Simulation summary

| crystal | symmetry | case | theory | remark | result |
|---|---|---|---|---|---|
| Zn2SnF6 | P-31m | electrons | HSE06 + SOC | - | Seebeck coefficient at 300 K (doping 1e+18 per cm³) -418 μV/K; Seebeck coefficient at 300 K (doping 1e+19 per cm³) -226 μV/K; Seebeck coefficient at 300 K (doping 1e+20 per cm³) -76 μV/K |
| chalcopyrite Sb2SiZn | - | p-type conduction | HSE06 + SOC | - | Seebeck coefficient at 300 K (doping 1e+18 per cm³) 369 μV/K; Seebeck coefficient at 300 K (doping 1e+19 per cm³) 198 μV/K; Seebeck coefficient at 300 K (doping 1e+20 per cm³) 69 μV/K |
| CdPo | F-43m | n-type carriers | HSE06 + SOC | - | Seebeck coefficient at 300 K (doping 1e+18 per cm³) -81 μV/K; Seebeck coefficient at 300 K (doping 1e+19 per cm³) -58 μV/K |
| CsNaS | P4/nmm | p-type conduction | r2SCAN + SOC | - | Seebeck coefficient at 300 K (doping 1e+18 per cm³) 585 μV/K; Seebeck coefficient at 300 K (doping 1e+19 per cm³) 390 μV/K; Seebeck coefficient at 300 K (doping 1e+20 per cm³) 214 μV/K; Seebeck coefficient at 300 K (doping 1e+21 per cm³) 110 μV/K |
| GeSe3Si | C2/m | n-type carriers | HSE06 + SOC | - | Seebeck coefficient at 300 K (doping 1e+18 per cm³) -425 μV/K; Seebeck coefficient at 300 K (doping 1e+19 per cm³) -231 μV/K; Seebeck coefficient at 300 K (doping 1e+20 per cm³) -75 μV/K; Seebeck coefficient at 300 K (doping 1e+21 per cm³) -38 μV/K |
| Zn3In2S6 | P3m1 | holes | r2SCAN + SOC | The undoped crystal's own electrons and holes change the coefficient by 10 μV/K or more up to 10¹⁹ per cm³ at 600 K and up to 10¹⁹ at 900 K, and the second set's often at heavier doping and lower temperature too. Those values, of which some even have their sign reversed, hang on the gap, and on giving electrons and holes the same relaxation time. r2SCAN usually makes a gap too narrow. HSE06 gives these bands a gap of 0.74 eV | Seebeck coefficient at 300 K (doping 1e+18 per cm³) 528 μV/K; Seebeck coefficient at 300 K (doping 1e+19 per cm³) 335 μV/K; Seebeck coefficient at 300 K (doping 1e+20 per cm³) 148 μV/K; Seebeck coefficient at 300 K (doping 1e+21 per cm³) 11 μV/K |
| Ge2Sb2Se5 | P-3m1 | holes | r2SCAN + SOC | The undoped crystal's own electrons and holes change the coefficient by 10 μV/K or more up to 10¹⁸ per cm³ at 600 K and up to 10¹⁹ at 900 K, and the second set's often at heavier doping and lower temperature too. Those values hang on the gap, and on giving electrons and holes the same relaxation time. r2SCAN usually makes a gap too narrow. HSE06 gives these bands a gap of 0.38 eV | Seebeck coefficient at 300 K (doping 1e+18 per cm³) 317 μV/K; Seebeck coefficient at 300 K (doping 1e+19 per cm³) 171 μV/K; Seebeck coefficient at 300 K (doping 1e+20 per cm³) 114 μV/K; Seebeck coefficient at 300 K (doping 1e+21 per cm³) 48 μV/K |
| O4PtZn2 | P4322 | n-type carriers | r2SCAN + SOC | - | Seebeck coefficient at 300 K (doping 1e+18 per cm³) -579 μV/K; Seebeck coefficient at 300 K (doping 1e+19 per cm³) -382 μV/K; Seebeck coefficient at 300 K (doping 1e+20 per cm³) -196 μV/K; Seebeck coefficient at 300 K (doping 1e+21 per cm³) -54 μV/K |
| kesterite Ag2S4SnZn | - | n-type carriers | HSE06 + SOC | - | Seebeck coefficient at 300 K (doping 1e+18 per cm³) -280 μV/K; Seebeck coefficient at 300 K (doping 1e+19 per cm³) -112 μV/K; Seebeck coefficient at 300 K (doping 1e+20 per cm³) -30 μV/K |
| AuInS | P21/c | p-type conduction | HSE06 + SOC | - | Seebeck coefficient at 300 K (doping 1e+18 per cm³) 502 μV/K; Seebeck coefficient at 300 K (doping 1e+19 per cm³) 308 μV/K; Seebeck coefficient at 300 K (doping 1e+20 per cm³) 150 μV/K; Seebeck coefficient at 300 K (doping 1e+21 per cm³) 58 μV/K |
| Bi4O12Ti3 | Aea2 | n-type carriers | r2SCAN + SOC | - | Seebeck coefficient at 300 K (doping 1e+18 per cm³) -512 μV/K; Seebeck coefficient at 300 K (doping 1e+19 per cm³) -315 μV/K; Seebeck coefficient at 300 K (doping 1e+20 per cm³) -133 μV/K; Seebeck coefficient at 300 K (doping 1e+21 per cm³) -49 μV/K |
| Ba3Hf2O7 | I4/mmm | p-type conduction | HSE06 + SOC | - | Seebeck coefficient at 300 K (doping 1e+18 per cm³) 747 μV/K; Seebeck coefficient at 300 K (doping 1e+19 per cm³) 549 μV/K; Seebeck coefficient at 300 K (doping 1e+20 per cm³) 352 μV/K; Seebeck coefficient at 300 K (doping 1e+21 per cm³) 169 μV/K |
| Bi2S8Sn5 | P-3m1 | n-type carriers | HSE06 + SOC | - | Seebeck coefficient at 300 K (doping 1e+18 per cm³) 71 μV/K; Seebeck coefficient at 300 K (doping 1e+19 per cm³) 62 μV/K; Seebeck coefficient at 300 K (doping 1e+20 per cm³) -63 μV/K; Seebeck coefficient at 300 K (doping 1e+21 per cm³) -20 μV/K |
| GePtSe | Pca21 | p-type conduction | HSE06 + SOC | - | Seebeck coefficient at 300 K (doping 1e+18 per cm³) 466 μV/K; Seebeck coefficient at 300 K (doping 1e+19 per cm³) 282 μV/K; Seebeck coefficient at 300 K (doping 1e+20 per cm³) 156 μV/K; Seebeck coefficient at 300 K (doping 1e+21 per cm³) 55 μV/K |
| Br3Sc | R-3 | n-type carriers | HSE06 + SOC | - | Seebeck coefficient at 300 K (doping 1e+18 per cm³) -761 μV/K; Seebeck coefficient at 300 K (doping 1e+19 per cm³) -563 μV/K; Seebeck coefficient at 300 K (doping 1e+20 per cm³) -365 μV/K; Seebeck coefficient at 300 K (doping 1e+21 per cm³) -171 μV/K |
| Mg2N4SrW | Pmn21 | p-type conduction | HSE06 + SOC | - | Seebeck coefficient at 300 K (doping 1e+18 per cm³) 680 μV/K; Seebeck coefficient at 300 K (doping 1e+19 per cm³) 482 μV/K; Seebeck coefficient at 300 K (doping 1e+20 per cm³) 291 μV/K; Seebeck coefficient at 300 K (doping 1e+21 per cm³) 137 μV/K |